First-principles data

## water-solvated [TiO(H₂PO₄)₂(H₂O)₃] complex, distorted octahedral, singlet, ligand bound by 2 phosphoryl O, protonated at phosphoryl O ×4; ligand, in any protonation state: phosphate
ωB97M-V/SMD//B3LYP-D4 with no outer waters results
intrinsic atomic orbital (IAO) charge of the Ti atom: 1.40 e
mean IAO partial charge per coordinated H₂PO₄: -0.58 e
average H2O ligand charge (IAO): 0.13 e
IAO-derived charge on the oxo (=O) ligand: -0.63 e
charge of the most positive hydrogen atom in the intrinsic atomic orbital basis: 0.450 e

## [Ti(H₂O)₇]⁴⁺ ion in water, capped trigonal prismatic, singlet
ωB97M-V/SMD//B3LYP-D4 with no outer waters results
intrinsic atomic orbital (IAO) charge of the Ti atom: 1.71 e
average H2O ligand charge (IAO): 0.33 e
charge of the most positive hydrogen atom in the intrinsic atomic orbital basis: 0.476 e

## water-solvated [Ti(C₆H₈N₃O₂)(OH)₃] complex, distorted octahedral, singlet, ligand bound by 1 amine N, 1 carboxyl O and 1 ring N, protonated at ring N; ligand, in any protonation state: L-histidinate
ωB97M-V/SMD//B3LYP-D4 with no outer waters results
intrinsic atomic orbital (IAO) charge of the Ti atom: 1.44 e
intrinsic atomic orbital charge on the L-histidinate ligand: -0.26 e
IAO group charge averaged over the hydroxide ligands: -0.39 e
charge of the most positive hydrogen atom in the intrinsic atomic orbital basis: 0.407 e

## water-solvated [TiF(OH)₃(H₂O)₂] complex, distorted octahedral, singlet
ωB97M-V/SMD//B3LYP-D4 with no outer waters results
intrinsic atomic orbital (IAO) charge of the Ti atom: 1.53 e
Knizia IAO charge on the ligated F atom: -0.58 e
average H2O ligand charge (IAO): 0.13 e
IAO group charge averaged over the hydroxide ligands: -0.40 e
charge of the most positive hydrogen atom in the intrinsic atomic orbital basis: 0.431 e

## [Ti(HPO₄)(OH)₃(H₂O)₂]- in aqueous media, distorted octahedral, singlet, ligand bound by 1 phosphoryl O, protonated at phosphoryl O; ligand, in any protonation state: phosphate
ωB97M-V/SMD//B3LYP-D4 with no outer waters results
intrinsic atomic orbital (IAO) charge of the Ti atom: 1.48 e
partial charge of the coordinated HPO₄ group in the intrinsic atomic orbital basis: -1.41 e
IAO group charge averaged over the hydroxide ligands: -0.40 e
average H2O ligand charge (IAO): 0.07 e
charge of the most positive hydrogen atom in the intrinsic atomic orbital basis: 0.427 e

## water-solvated [TiO(C₂H₆O₇P₂)(H₂O)₃] complex, distorted octahedral, singlet, ligand bound by 2 phosphoryl O, protonated at alcohol O and phosphoryl O ×2; ligand, in any protonation state: 1-hydroxyethane-1,1-diphosphonate
ωB97M-V/SMD//B3LYP-D4 with no outer waters results
intrinsic atomic orbital (IAO) charge of the Ti atom: 1.39 e
intrinsic atomic orbital charge on the 1-hydroxyethane-1,1-diphosphonate ligand: -1.24 e
IAO-derived charge on the oxo (=O) ligand: -0.63 e
average H2O ligand charge (IAO): 0.16 e
charge of the most positive hydrogen atom in the intrinsic atomic orbital basis: 0.450 e

## water-solvated [TiO(C₇H₃NO₄)(H₂O)₃] complex, pentagonal bipyramidal, singlet, ligand bound by 2 carboxyl O and 1 ring N; ligand, in any protonation state: dipicolinate
ωB97M-V/SMD//B3LYP-D4 with no outer waters results
intrinsic atomic orbital (IAO) charge of the Ti atom: 1.36 e
intrinsic atomic orbital charge on the dipicolinate ligand: -1.16 e
IAO-derived charge on the oxo (=O) ligand: -0.64 e
average H2O ligand charge (IAO): 0.15 e
charge of the most positive hydrogen atom in the intrinsic atomic orbital basis: 0.437 e

## aqueous [Ti(C2H3O3)(OH)3(H2O)], distorted octahedral, singlet, ligand bound by 1 alcohol OH and 1 carboxyl O, protonated at coordinated alcohol O; ligand, in any protonation state: glycolate
ωB97M-V/SMD//B3LYP-D4 with no outer waters results
intrinsic atomic orbital (IAO) charge of the Ti atom: 1.48 e
intrinsic atomic orbital charge on the glycolate ligand: -0.50 e
IAO group charge averaged over the hydroxide ligands: -0.37 e
q_IAO(H2O ligand): 0.14 e
charge of the most positive hydrogen atom in the intrinsic atomic orbital basis: 0.435 e

## aqueous [Ti(H2PO2)(OH)3(H2O)2], distorted octahedral, singlet, ligand bound by 1 O; ligand, in any protonation state: hypophosphite
ωB97M-V/SMD//B3LYP-D4 with no outer waters results
intrinsic atomic orbital (IAO) charge of the Ti atom: 1.48 e
partial charge of the coordinated H₂PO₂ group in the intrinsic atomic orbital basis: -0.58 e
IAO group charge averaged over the hydroxide ligands: -0.38 e
average H2O ligand charge (IAO): 0.11 e
charge of the most positive hydrogen atom in the intrinsic atomic orbital basis: 0.433 e

## water-solvated [TiO(C₂F₃O₂)(OH)(H₂O)₃] complex, distorted octahedral, singlet, ligand bound by 1 carboxyl O; ligand, in any protonation state: trifluoroacetate
ωB97M-V/SMD//B3LYP-D4 with no outer waters results
intrinsic atomic orbital (IAO) charge of the Ti atom: 1.39 e
intrinsic atomic orbital charge on the trifluoroacetate ligand: -0.68 e
average H2O ligand charge (IAO): 0.14 e
net charge of the coordinated OH group in the intrinsic atomic orbital basis: -0.44 e
IAO-derived charge on the oxo (=O) ligand: -0.68 e
charge of the most positive hydrogen atom in the intrinsic atomic orbital basis: 0.446 e

## aqueous [TiCl(OH)(H2O)4]²⁺, octahedral, singlet
ωB97M-V/SMD//B3LYP-D4 with no outer waters results
intrinsic atomic orbital (IAO) charge of the Ti atom: 1.43 e
Knizia IAO charge on the ligated Cl atom: -0.36 e
average H2O ligand charge (IAO): 0.25 e
net charge of the coordinated OH group in the intrinsic atomic orbital basis: -0.09 e
charge of the most positive hydrogen atom in the intrinsic atomic orbital basis: 0.465 e

## [TiO(C₂H₄NO₂)(OH)₂(H₂O)]- in aqueous media, distorted octahedral, singlet, ligand bound by 1 amine N and 1 carboxyl O; ligand, in any protonation state: glycinate
ωB97M-V/SMD//B3LYP-D4 with no outer waters results
intrinsic atomic orbital (IAO) charge of the Ti atom: 1.34 e
intrinsic atomic orbital charge on the glycinate ligand: -0.56 e
IAO group charge averaged over the hydroxide ligands: -0.53 e
q_IAO(H2O ligand): 0.06 e
IAO-derived charge on the oxo (=O) ligand: -0.79 e
charge of the most positive hydrogen atom in the intrinsic atomic orbital basis: 0.418 e